hydroxylated α-cristobalite SiO<sub>2</sub>(101) (single silanols, 4.9 OH/nm²), band of the O-H stretch of weakly hydrogen-bonded OH bonded to Si (the lower in wavenumber of 2 such; one mode per cell) at the reacting site before the step Zr-O-H* + HfCl4 → Zr-O-HfCl3* + HCl (earlier: ZrCl4 binds at O-H and loses Cl as HCl, then H2O replaces the grafted group's Cl with OH, releasing HCl (three times)), cell area 1.6 nm² | PBEsol | mean length of the stretching bonds: 0.985 Å
β-Si<sub>3</sub>N<sub>4</sub>(0001) surface terminated with 6.0 NH<sub>2</sub> and 6.0 NH per nm², band of the free N-H stretch of hydrogen-bonded NH2 bonded to Hf and Si (one mode per cell) at the reacting site before the step N-HfCl(NH2)2* + NH3 → N-Hf(NH2)3* + HCl (earlier: HfCl4 binds at N-H and loses Cl as HCl, then NH3 replaces the grafted group's Cl with NH2, releasing HCl (twice)), cell area 1.5 nm² | PBEsol | mean length of the stretching bonds: 1.029 Å